Calculated properties

Calculations on BiSbBr$_6$ (space group #5) with PBE+D3(BJ) yield a conduction-band effective mass of 0.61 m_0.
With GLLB-SC, we obtain for an ultrathin sheet of SnGeSSe (space group #26) (3-layer stack) a conduction-band effective mass of 0.53 m_0.
With SCAN, we obtain for InGaScAlO6 (space group Cm) a conduction-band effective mass of 0.35 m_0.
Calculations on HfZrTi2O8 (space group I-4) with r2SCAN meta-GGA yield a conduction-band effective mass of 5.07 m_0.
Calculations on an ultrathin sheet of In$_4$Ga$_2$Se$_5$S (space group #8) (1L nanosheet) with PBE+D3(BJ) yield a conduction-band effective mass of 0.19 m_0.
Calculations on HfTiSiGeO8 (space group I-4m2) with MS2 (remark: doubtful) yield a conduction-band effective mass of 5.71 m_0.
With DFT-LDA, we obtain for an ultrathin sheet of Sb$_6$SSe$_4$Te$_4$ (space group #8) (1L nanosheet) a conduction-band effective mass of 0.11 m_0.
Calculations on an ultrathin sheet of Hg$_3$AsSe$_3$SI (space group #186) (1L nanosheet) with PBEsol+D3(BJ) yield a conduction-band effective mass of 0.35 m_0.
With r2SCAN meta-GGA, we obtain for Sn$_2$SiGeO$_8$ (space group #71) a conduction-band effective mass of 0.23 m_0.
With TPSS, we obtain for Mg$_2$SnSiN$_4$ (space group #82) a conduction-band effective mass of 0.25 m_0.
Calculations on HfZr3O8 (space group I-42m) with DFT (PBEsol) yield a conduction-band effective mass of 0.78 m_0.
Calculations on Ti$_2$N$_2$O (space group #36) with DFT (PBE) yield a conduction-band effective mass of 0.96 m_0.
With r2SCAN meta-GGA, we obtain for rhombohedral perovskite CsGeI$_3$ a conduction-band effective mass of 0.26 m_0.
Calculations on cubic BaTiO3 (space group Pm-3m) with r2SCAN meta-GGA yield a conduction-band effective mass of 0.64 m_0. Experiment gives BaTiO3 (P4mm) an electron mass of 6.5 m_e.
With DFT (PBEsol), we obtain for CsGeCl3 (space group P21/m) a conduction-band effective mass of 1.29 m_0.
Calculations on Zr$_3$Si$_2$GeN$_8$ (space group #5) with DFT (PBE) yield a conduction-band effective mass of 0.71 m_0.
Calculations on KLaTi2O6 (space group I-42m) with MS2 yield a conduction-band effective mass of 1.15 m_0.
With LAK, we obtain for ZnCl$_2$ (space group #33) a conduction-band effective mass of 0.44 m_0.
With DFT (PBE), we obtain for Al$_2$Ga$_6$PAs$_7$ (space group #8) a conduction-band effective mass of 0.04 m_0.
Calculations on MgHfZrO$_5$ (space group #38) with DFT (PBE) yield a conduction-band effective mass of 1.85 m_0.
Calculations on W$_3$MoS$_4$Te$_4$ (space group #6) with rev-vdW-DF2 yield a conduction-band effective mass of 0.53 m_0.
With DFT (PBE), we obtain for CdInAlO$_4$ (space group #160) a conduction-band effective mass of 0.21 m_0.
With DFT (PBE), we obtain for an ultrathin sheet of CrOCl (space group #59) (2-layer stack) a conduction-band effective mass of 1.03 m_0.
With non-SCC DFTB+LJ (tight binding), we obtain for an ultrathin sheet of r-BN (2-layer stack) a conduction-band effective mass of 0.54 m_0.
Calculations on CdSnO$_3$ (space group #12) with DFT (PBEsol) yield a conduction-band effective mass of 0.18 m_0.
With DFT (PBEsol), we obtain for Ti$_2$SnSi$_3$O$_{12}$ (space group #1) a conduction-band effective mass of 1.29 m_0.
Calculations on Al$_3$In$_2$Ga$_3$N$_8$ (space group #81) with DFT (PBE) yield a conduction-band effective mass of 0.18 m_0.
With DFT-LDA, we obtain for WMoTe2Se2 (space group Pm) (remark: doubtful) a conduction-band effective mass of 0.52 m_0.
Calculations on GeCSi$_2$O$_8$ (space group #5) with DFT (PBE) yield a conduction-band effective mass of 0.63 m_0.
With DFT (PBE), we obtain for Ta$_2$NbVO$_{10}$ (space group #6) (remark: doubtful) a conduction-band effective mass of 1.93 m_0.
Calculations on Hf$_2$ZrN$_4$ (space group #227) with DFT (PBEsol) yield a conduction-band effective mass of 0.25 m_0.
With optB88-vdW, we obtain for an ultrathin sheet of Bi$_3$SbSeTe$_5$ (space group #8) (3-layer stack) a conduction-band effective mass of 0.12 m_0.